Crystal & Space group & Method & Remark & Result \\
\hline
ScNbO4 & Pnc2 & HISS & doubtful & hole mass (harmonic mean over directions) 3.259 m_e \\
Ag2CdGeCl6 & R3 & GGA-PBEsol & - & hole mass (harmonic mean over directions) 1.505 m_e; shear modulus (Hill average) 9.20 GPa; Young's modulus (Hill average) 25.97 GPa; elastic constant C11 64.63 GPa; elastic constant C12 45.06 GPa \\
PdO2 & P63mc & r2SCAN+rVV10 & doubtful & hole mass (harmonic mean over directions) 4.022 m_e \\
CaIn2PbIBr5 & P1 & r²SCAN & doubtful & hole mass (harmonic mean over directions) 2.770 m_e \\
InGaB2N4 & I-42m & r2SCAN+D3(BJ) & - & hole mass (harmonic mean over directions) 0.486 m_e \\
BaSr4N2O2 & C2/m & HSE06 & doubtful & hole mass (harmonic mean over directions) 1.857 m_e \\
Cu3Al3SiSe8 & P-4 & optPBE-vdW & doubtful & hole mass (harmonic mean over directions) 0.590 m_e \\
Y2SnTe4 & C2/m & GGA-PBEsol & - & hole mass (harmonic mean over directions) 0.452 m_e; shear modulus (Hill average) 16.42 GPa; Young's modulus (Hill average) 42.16 GPa; Poisson's ratio (Hill average) 0.284; longitudinal speed of sound in a polycrystal 3.117 km/s \\
CdGa4Sb4Te & R3m & r²SCAN & - & hole mass (harmonic mean over directions) 0.057 m_e \\
Be2CdSe2Te & Cmc21 & r2SCAN+D4 & - & hole mass (harmonic mean over directions) 0.343 m_e \\
RbMgAgTe2 & I-4m2 & HSE06 & doubtful & hole mass (harmonic mean over directions) 0.874 m_e \\
PbCd2SeTe2 & Cm & GGA-PBEsol & - & hole mass (harmonic mean over directions) 0.615 m_e \\
Sr9PN5 & Cm & GGA-PBEsol & doubtful & hole mass (harmonic mean over directions) 0.985 m_e \\
Cd6Se2TeS3 & P1 & PBEsol+D3(BJ) & - & hole mass (harmonic mean over directions) 0.228 m_e \\
MgCd2Zn3O6 & P3m1 & mBJ & - & hole mass (harmonic mean over directions) 1.345 m_e \\
GaSiO3 & P-31m & MS-PBEl & - & hole mass (harmonic mean over directions) 1.096 m_e \\